Ga2AlP2As (P3m1), (11-20) surface, 7.8 Å film by PBE0@PBE → VBM depth below vacuum 6.13 eV
CuSe2 (Pnnm), (100) surface, 9.9 Å film by PBEsol → mean nearest-neighbour distance 2.384 Å, film thickness (nucleus to nucleus) 9.310 Å, minimum interatomic distance 2.352 Å
CdPdO2 (Pmna, no. 53), (110) surface, 7.0 Å film by r²SCAN → VBM depth below vacuum 5.38 eV
CdZnAl3GaO8 (R3m, no. 160) by LAK (remark: doubtful: it includes the strain energy of another functional's geometry) → enthalpy of formation -2.63 eV atom⁻¹
Sb2Se3 (Pnma, no. 62), 2D slab, 4 layers by PBE+D3(BJ) → energy of cleavage 0.55 J/m^2
Cd2ZnS3 (P3m1, no. 156), Sb at the S position (SbS) (next to 4 Cd), 1 in 12 by r²SCANh (remark: doubtful) → calculated largest spacing between adjacent energy levels near the Fermi level 0.544 eV, net spin magnetization integrated over the cell 0.999 Bohr magnetons, max. atomic spin moment m_s 0.302 Bohr magnetons
SnSiO4 (I-4, no. 82) by MACE-MPA-0 (machine-learned potential) → enthalpy of formation -2.22 eV atom⁻¹
HfRu2IrO8 (Pmmm, no. 47), neutral O vacancy defect (VO) (next to 1 Hf and 2 Ru), 24-atom cell by PBE → density of electronic states g(E) within roughly 0.4 eV on either side of the Fermi level 0.585 states/eV per atom